DFT results

crystal, symmetry, method, colour CIELAB (L*), colour CIELAB (a*), colour CIELAB (b*), colour CIELAB (C*)
C40 VSi₂, -, DFT (r2SCAN), 76, 0.00, 5, 5
Ba2PtGa3, Fmmm, DFT (r2SCAN), 82, -5, 21, 22
CaCu6Sn2, P4/mmm, DFT (r2SCAN), 82, -2, 5, 6
LaMg2Sn, P4/mmm, DFT (r2SCAN), 83, -3, 6, 7
Ru₅Ta₂P, "Pbam, orthorhombic", DFT (r2SCAN), 78, 1, -3, 3
NiRhGaAl, Pmmm, DFT (r2SCAN), 74, 2, 1, 2
AlPdLa, "P6̄2m, hexagonal", DFT (r2SCAN), 80, -6, 8, 11
Rh2Au3Zn4, P-3m1, DFT (r2SCAN), 77, 4, 9, 10
AlLa₂Ge₂, "C2/m, monoclinic", DFT (r2SCAN), 74, 1, 1, 1
β-Nb₂N, -, DFT (r2SCAN), 79, 1, 2, 2
Al₄ZnAg₈, "C2/m, monoclinic", DFT (r2SCAN), 87, 0.00, 2, 2
PdMgNa₂H₆, "P4/mmm, tetragonal", DFT (r2SCAN), 80, -11, 36, 37
Mn₂Zr, "R3̄m, rhombohedral", DFT (r2SCAN), 79, 0.00, 4, 4
AuAg₃Ba₄, "Pmm2, orthorhombic", DFT (r2SCAN), 74, 3, 2, 4
AlMg₈, "I4/mmm, tetragonal", DFT (r2SCAN), 96, 0.00, 0.00, 0.00
RuIr2, P-3m1, DFT (r2SCAN), 90, 0.00, 1, 1
Zn₂₂Zr, "Fd3̄m, cubic", DFT (r2SCAN), 88, 0.00, -1, 1
NdNiGa4, Cmcm, DFT (r2SCAN), 82, 1, 0.00, 1
Sn₂Ga₃NiLa₃, "P6̄2m, hexagonal", DFT (r2SCAN), 78, 5, -2, 6
Pt₃Sr₄Ge, "Pmm2, orthorhombic", DFT (r2SCAN), 71, -4, 1, 4
ZnNi₉Ta₂, "P4/mmm, tetragonal", DFT (r2SCAN), 83, 0.00, 0.00, 0.00
Sr2IrAl3, P63/mmc, DFT (r2SCAN), 76, -7, 1, 7
Ni₆Tm₃Si₂, "Im3̄m, cubic", DFT (r2SCAN), 85, -4, 12, 13
AuAgPd₂, "I4/mmm, tetragonal", DFT (r2SCAN), 80, 0.00, 6, 6